Computed values

| formula | symmetry | functional | remark | result |
|---|---|---|---|---|
| Pb<sub>4</sub>ZnSeTe<sub>4</sub> | I4/mmm, tetragonal | GGA-PBEsol | - | Voigt–Reuss–Hill shear modulus 22.35 GPa; modulus of elasticity (Hill average) 56.55 GPa; elastic stiffness constant C<sub>11</sub> 68.62 GPa; elastic stiffness constant C<sub>12</sub> 41.36 GPa; elastic stiffness constant C<sub>13</sub> 7.18 GPa |
| HfNi<sub>4</sub>Zn<sub>2</sub>Ge | P4/mmm, tetragonal | MACE-MPA-0 (machine-learned potential) | doubtful: it relaxed to a cell whose proportions differ from the given one's by over 8% | Voigt–Reuss–Hill shear modulus 46.28 GPa; modulus of elasticity (Hill average) 125.6 GPa; elastic stiffness constant C<sub>11</sub> 207.0 GPa; elastic stiffness constant C<sub>12</sub> 93.11 GPa; elastic stiffness constant C<sub>13</sub> 137.3 GPa; elastic stiffness constant C<sub>33</sub> 171.9 GPa |
| Cs2FeSe2 | Ibam | GGA-PBEsol | - | Voigt–Reuss–Hill shear modulus 7.32 GPa; modulus of elasticity (Hill average) 19.50 GPa; highest spin magnetic moment among all atomic sites 3.235 μB; Voigt-Reuss-Hill Poisson ratio ν<sub>VRH</sub> 0.333; polycrystalline longitudinal sound velocity 2.489 km s⁻¹; polycrystalline transverse sound velocity 1.246 km s⁻¹ |
| MgHgMn<sub>2</sub>Te<sub>4</sub> | R3m, rhombohedral | r²SCAN | not the ground state | Voigt–Reuss–Hill shear modulus 13.11 GPa; modulus of elasticity (Hill average) 35.50 GPa; elastic stiffness constant C<sub>11</sub> 62.54 GPa; elastic stiffness constant C<sub>12</sub> 32.62 GPa; elastic stiffness constant C<sub>13</sub> 27.75 GPa; elastic stiffness constant C<sub>33</sub> 62.84 GPa |